Computed values

Hf2 O6 Ti1 [#12] | r2SCAN+D3(BJ)-ATM (remark: doubtful: it includes the strain energy of another functional's geometry) | alloy formation enthalpy from the C2/m parent compounds HfO2 and TiO2 11.74 meV atom⁻¹